Computed values

PtN2S2 (space group C2/m), S vacancy, in equilibrium with the phases into which the crystal would decompose
functional: r2SCAN+rVV10 with HSE06 band edges
formation energy ΔEf with the Fermi level at the center of the bandgap: 1.82 eV

Mo4La3O16F (space group P-1, no. 2), vacancy on the oxygen sublattice, site 2i at 0.45 0.83 0.0
functional: r2SCAN with HSE06 band edges
remark: further charges may be stable
(2+/+) thermodynamic transition level above the valence band edge: 3.40 eV
(2+/+) thermodynamic transition level below the conduction band edge: 1.69 eV
(+/0) thermodynamic transition level above the valence band edge: 3.59 eV
(+/0) thermodynamic transition level below the conduction band edge: 1.50 eV

Ti3HfN (010) surface (space group Pmn21, no. 31), Hf termination above Ti
functional: r2SCAN meta-GGA
mean of the two principal surface stresses (tension positive): 0.9 N/m

Zn4P6N12Se (110) surface (space group I-43m, no. 217), half a plane of P termination above 2 N, from the bulk band edges
functional: HSE06 hybrid DFT
ionization potential: 7.87 eV

MgZn7O8 (space group Cm), neutral Mg vacancy, Mg-rich
functional: r2SCAN meta-GGA
formation energy of the unrelaxed defect: 9.25 eV
total magnetic moment change ΔM: 1.9 μ_B

AlCuTeSe (space group Cc, no. 9), nitrogen dopant on a tellurium site, in the growth that favours it most
functional: r2SCAN with HSE06 band edges
formation energy ΔEf with the Fermi level at the center of the bandgap: 2.16 eV

Y4GeO8 (110) surface (space group Pnma, no. 62), O termination above YO, O and 2 O, from the bulk band edges
functional: HSE06 hybrid DFT
ionization potential: 6.92 eV

Cr6DyGe6 (010) surface (space group Amm2, no. 38), 2 Ge termination above 2 Cr
functional: r2SCAN meta-GGA
E_vac − EF: 4.68 eV